First-principles data

DFT-r2SCAN gives Sr₃PBr₃ [Pm3̄m, no. 221] a formation energy of -2.17 eV/atom.
LAK gives BaLaZn₂Ga₂ [P3̄m1, no. 164] a volume of 27.0 Å³/atom.
DFT-PBEsol gives ZrSiC₂ [P6₃mc, no. 186] an electron effective mass of 0.21 m_e.
OFR2 predicts that W₂IrRu [Cmmm, no. 65] has a volume of 14.7 Å³/atom.
DFT-HSE06 gives CaYAg₂Ge₂ [P3̄m1, no. 164] a bulk modulus of 62 GPa.
PET-OMAD-S (machine-learned potential) gives HfWGeSi₃ [P4mm, no. 99] a volume of 14.9 Å³/atom.
DFT-HSE06 predicts that ZrTi₂AgN [P4/mmm, no. 123] (uniaxial strain ∥ [110]: +2%) (remark: without LO-TO splitting) has a highest zone-center phonon of 619 cm-1.
optB88-vdW predicts that Ta8AlGaGe2 [P422] (remark: doubtful: it includes the strain energy of another functional's geometry) has a formation energy of -0.18 eV/atom.
DFT-HSE06 predicts that RbLiO [F4̄3m, no. 216] has a calculated smallest direct gap of 3.631 eV and a median energy of the optical transitions of 8.352 eV.
DFT-PBEsol predicts that CaCdOSe [P6₃mc, no. 186] has a lowest optical phonon at the zone centre (negative if imaginary) of 44.61 cm⁻¹.
DFT-PBEsol predicts that Ti₄Ta₄SiGe₃ [Amm2, no. 38] has a longest distance from Ge to its first shell of neighbours of 2.761 Å.
MS-B86bl predicts that FeSb2 [I4/mcm] has a magnetic moment of 0.81 μB/atom.
SevenNet-0 (machine-learned potential) predicts that Ta5TiCN5 [P3m1] (remark: without LO-TO splitting) has a highest zone-center phonon of 657 cm-1.
DFT-r2SCAN predicts that In4SnO8 [C2/m] has a lowest optical phonon at the zone centre (negative if imaginary) of 63.95 cm⁻¹, a mean electronic relative permittivity of 4.043 and a long-wavelength refractive index (mean over directions) of 2.011.
GAM predicts that Pt3Au6ZnHg2 [Cmm2] (-1% biaxial strain in the (100) plane) (remark: doubtful) has an energy relative to the unstrained cell of 1.288 meV/atom.
DFT (LDA) gives CaMgVI₆ [P312, no. 149] ((0001) in-plane biaxial strain of +2%) a largest spin moment on one atom of 2.490 μB.
OFR2 predicts that MgTiCuZn [F4̄3m, no. 216] (+3% (110) biaxial strain, out-of-plane dimension fixed) has a calculated band gap of 0.00 eV.
DFT-r2SCAN gives Li2GeSeTe [P21/m] (remark: without LO-TO splitting) a highest zone-center phonon of 403 cm-1.
PET-MAD-S 1.6 (machine-learned potential) gives Nb₂PdPt₅ [C222, no. 21] a shear modulus (Hill average) of 97.62 GPa, a Young's modulus (Hill average) of 253.4 GPa, a highest zone-centre vibration of the computed cell of 195.7 cm⁻¹, an energy of mixing from NbPd3 and NbPt3 in the I4/mmm structure of 0.013 meV/atom, a Poisson's ratio (Hill average) of 0.298 and a longitudinal speed of sound in a polycrystal of 4.485 km/s.
LDA (VWN) gives titanium nitride bromide (TiNBr) [R3̄m, no. 166] a calculated band gap of 0.53 eV.
DFT-PBEsol gives Au₃Sn₂Pb [R32, no. 155] a formation energy of -0.16 eV/atom.
DFT (LDA) predicts that Hf₂Zr₂As [P3̄m1, no. 164] has a formation energy of -0.30 eV/atom.
BEEF-vdW gives KLiMg3O4 [Cm] a volume of 12.9 Å³/atom.
DD-RSH-CAM gives CsLaTi₂O₆ [C2/m, no. 12] a calculated smallest direct gap of 6.811 eV.
DFT-HSE06 gives TaZn₇ [Fm3̄m, no. 225] a density of states within about 0.2 eV of the Fermi level of 0.185 states/eV per atom.
DFT-PBEsol gives hafnium titanate (HfTiO₄) [I4₁/amd, no. 141] a shear modulus (Hill average) of 51.93 GPa, a Young's modulus (Hill average) of 143.9 GPa, an elastic constant C11 of 347.7 GPa, an elastic constant C12 of 127.0 GPa and an elastic constant C13 of 139.5 GPa.
BEEF-vdW predicts that FePt₄Ni₄ [I4/mmm, no. 139] (remark: doubtful: it includes the strain energy of another functional's geometry) has a formation energy of -0.11 eV/atom.
DFT-PBEsol predicts that Ti₄GaC₂As [P6̄m2, no. 187] has a formation energy of -0.90 eV/atom.
DFT-r2SCAN gives Be₃Zn₃S₅Se [P3m1, no. 156] ((0001) in-plane biaxial strain of -1%) a calculated band gap of 2.40 eV.
DFT-PBEsol predicts that Mg₂RhAu₄ [I4/mmm, no. 139] has a formation energy of -0.38 eV/atom.
AM05 gives AgCuSc2Se4 [I-42m] (-0.75% uniaxial strain along [001]) a calculated band gap of 1.31 eV.
DFT-PBEsol predicts that BaCdCO3F2 [P63/m] has a lowest optical phonon at the zone centre (negative if imaginary) of 53.18 cm⁻¹, a mean electronic relative permittivity of 3.101, a long-wavelength refractive index (mean over directions) of 1.761 and a birefringence (extraordinary less ordinary index) of -0.123.